Simulation summary

When substitutional platinum on the cobalt site (site 2 of 2) in FeCo2NiSe6 (R3, #146) (1 out of 6) is calculated with SevenNet-0 (machine-learned potential), the energy of substitution is 0.2 eV.
We ran r2SCAN on substitutional phosphorus on the tellurium site in indium antimony telluride (C2/m, #12) (1 out of 10) (remark: doubtful: it includes the strain energy of another functional's geometry) and found that its energy of substitution is 0.8 eV.